Calculated properties

Q: What does r2SCAN give for CsK2FeH6 (space group I4/mmm)?
A: The maximum spin polarization of the current over all directions is 0.0 %, the largest altermagnetic splitting between spin-up and spin-down bands is 0.00 eV and the average AM spin splitting is 0.000 eV.

Task: estimate the r²SCAN+U result for MoPO4 (space group Cmcm).
Answer: maximum spin polarization of the current over all directions 0.0 %, largest altermagnetic splitting between spin-up and spin-down bands 0.00 eV, average AM spin splitting 0.000 eV and E(lowest non-altermagnetic order) − E(lowest altermagnetic order) -1.9 meV per magnetic atom